Simulation summary

monoclinic RuFe2Nb9 (#12) (ε_biax = +2% in the (001) plane, all other strains zero) was studied in DFT (PBEsol) (remark: without LO-TO splitting), where its highest-frequency Γ mode without LO–TO splitting equals 254 cm⁻¹.
AlB3N4 (P-4m2) (+3% uniaxial strain along [110], other dimensions held) was studied in DFT (PBEsol), where its total energy per atom referenced to zero strain equals 9.899 meV/atom and its uniaxial stress (tension positive) equals 16.40 GPa.